DFT results

- Al2GaInSb2As2 (Cm): DFT (PBEsol) density of states within about 0.4 eV of the Fermi level 0.436 states/eV per atom, highest zone-centre vibration of the computed cell 262.5 cm⁻¹
- Mg4Ag3RbSb4 (I4mm): DFT-LDA density of states within about 0.4 eV of the Fermi level 0.232 states/eV per atom